First-principles data

| Formula | System | Functional | Remark | Result |
|---|---|---|---|---|
| non-crystalline Al2O3 with 7.2 surface OH groups per square nanometer | reaction [C6H6N]* + Mo(PhEt)2 → [C6H6N]Mo(PhEt)* + PhEt (Mo(PhEt)2 = bis(ethylbenzene)molybdenum) at a full inhibitor layer of aniline (bound by aniline + OH* → C6H6N* + H2O; 4.5 per nm²), 1.11 nm² periodic slab, gas held at 10 Pa | transition-state theory on r2SCAN+rVV10 | not checked against measurements; one patch of a glass that a learned potential made; the slab has a lower form; with estimated vibrations | E_A (Arrhenius) for volatile product desorption at 250 °C 0.51 eV; log10(A_des / s⁻¹) for the gaseous product at 250 °C 16.7; log10 k in s⁻¹ for the product desorption step at 250 °C 11.8 |
| methylated amorphous SiO2 (a model of SiOCH), with 2.8 Si-CH3 and 1.4 OH per nm², carrying the product of O-H* + RuCp2 → O-Ru(C5H5)* + CpH | reaction Ru(C5H5)* + H2 → RuH* + CpH, 1.45 nm² periodic slab, gas held at 10 Pa | transition-state theory on optB88-vdW//r2SCAN+rVV10 | not checked against measurements; one patch of a glass that a learned potential made; the slab may have a lower form; with estimated vibrations | E_A (Arrhenius) for volatile product desorption at 250 °C 3.13 eV; log10 k in s⁻¹ for the product desorption step at 250 °C -11.6 |
| amorphous Si3N4 surface with 4.3 NH2 nm⁻² and 4.3 NH nm⁻² | reaction C5H7O2* + H2O → Hacac + OH* at a full inhibitor layer of acetylacetone (enol) (bound by Hacac + NH2* → C5H7O2* + NH3; 3.4 per nm²), 1.16 nm² periodic slab, gas held at 10 Pa | transition-state theory on r2SCAN+rVV10 | this method missed its lab check on layers' densities and losses; its edge-sharing tetrahedra may be unusually reactive; one patch of a glass that a learned potential made; the slab has a lower form | E_A (Arrhenius) for volatile product desorption at 250 °C 0.54 eV; log10(A_des / s⁻¹) for the gaseous product at 250 °C 17.8; log10 k in s⁻¹ for the product desorption step at 250 °C 12.6 |
| amorphous WO3, OH coverage 4.1 nm⁻² (native WOx model) | reaction C2H3O2* + H2O → AcOH + OH* at a full inhibitor layer of acetic acid (bound by AcOH + OH* → C2H3O2* + H2O; 3.4 per nm²), 1.46 nm² periodic slab, gas held at 10 Pa | transition-state theory on HSE06-D3(BJ)//r2SCAN+rVV10 | r2SCAN+rVV10 missed its lab check on layers' densities and losses; one patch of a glass that a learned potential made; other bonds change too | E_A (Arrhenius) for volatile product desorption at 250 °C 0.36 eV; log10 k in s⁻¹ for the product desorption step at 250 °C 12.7 |
| non-crystalline HfO2 with 6.7 surface OH groups per square nanometer | reaction O-H* + HfI4 → O-HfI3* + HI at a full inhibitor layer of trimethoxy(propyl)silane (bound by Si(nPr)(OMe)3 + H* → SiC5H13O2* + CH4O; 2.5 per nm²), 1.19 nm² periodic slab, gas held at 10 Pa | transition-state theory on r2SCAN+rVV10 | not checked against measurements; one patch of a glass that a learned potential made; the separated products may be too high; with estimated vibrations | E_A (Arrhenius) for volatile product desorption at 250 °C 0.37 eV; log10(A_des / s⁻¹) for the gaseous product at 250 °C 15.5; log10 k in s⁻¹ for the product desorption step at 250 °C 11.9 |
| non-crystalline TiO2 with 4.1 surface OH groups per square nanometer | reaction [C2H5O]* + MoO2Cl2 → Cl* + [C2H5O]MoO2Cl at a full inhibitor layer of ethanol (bound by EtOH + OH* → C2H5O* + H2O; 4.1 per nm²), 1.46 nm² periodic slab, gas held at 10 Pa | transition-state theory on optB88-vdW//r2SCAN+rVV10 | not checked against measurements; in the adsorbed product the ligand only bridges to the surface; one patch of a glass that a learned potential made; with estimated vibrations | E_A (Arrhenius) for volatile product desorption at 400 °C 1.03 eV; log10 k in s⁻¹ for the product desorption step at 400 °C 11.3 |